First-principles data

Calculations on the O_{C}–Vac_{Si} pair in 4H-SiC (4H polytype, charge 0, spin 1, on the hexagonal site of C and the quasi-cubic site of Si, about Cs symmetry, nucleus: C with 3 Si at 1.82 to 1.84 Å, with the most spin, mean of 2 alike) with hybrid DFT (HSE06) yield an isotropic ¹³C hyperfine coupling a of 62.8 MHz, an axial ¹³C hyperfine coupling b (A∥ = a + 2b) of 24.8 MHz, a net spin on the atom (in its Voronoi cell) of 0.575 electrons, a net s spin on the atom (in its PAW sphere) of 0.027 electrons and a net p spin on the atom (in its PAW sphere) of 0.284 electrons.